Calculated properties

With HSE06, we obtain for Sr2TiSnO6 in I4/m (remark: doubtful: it includes the strain energy of another functional's geometry) an energy of mixing from SrTiO3 and SrSnO3 in the I4/mcm structure of 4.542 meV/atom.